Formula & Space group & Method & Sn 5p PDOS per atom integrated over occupied states & Occupied Sn 5p band center relative to the Fermi level [eV] \\
\hline
tetragonal Sr$_{2}$PtZn$_{3}$Sn$_{4}$ & P-4m2 & r2SCAN & 3.5 & -2.88 \\